DFT results

compound & system & theory & remark & density [g/cm³] & effective polar phonon frequency [cm-1] \\
\hline
P42/nmc-phase HfO₂ whose cation sites are 6.25% Fe and whose O sites are 1.56% vacant, the vacancies compensating the dopant & fully relaxed, single Hf₃₀Fe₂O₆₃ SQS & r2SCAN+rVV10 & the tetragonal cell is distorted, and is tetragonal only on average & 10.153 & 243 \\